Calculated properties

At the DFT (r2SCAN) level, an In atom (bonded to 5 O at 2.04 to 2.23 Å) in a-InGaZnO4 (low density, 4.75 g/cc) (defect-free, quenched sample 6) (remark: such values missed their lab check, which had only other elements; a learned potential made the glass) shows a C_Q (e²qQ/h) of ¹¹⁵In of -143 MHz and an asymmetry parameter η of the electric field gradient tensor of 0.44. At the HSE06 on r2SCAN geometries level, an In atom (bonded to 5 O; 3.23 Å from the defect) at an O vacancy holding one H (charge +1; as H on metal; the missing O was bonded to 3 In; nearest metals In at 2.1 Å, In at 2.2 Å, In at 2.4 Å, In at 3.1 Å and In at 3.2 Å) in amorphous In-Ga-Zn-O (In:Ga:Zn = 4:2:3) (remark: such values missed their lab check, which had only other elements; a learned potential made the glass) shows a C_Q (e²qQ/h) of ¹¹⁵In of -111 MHz.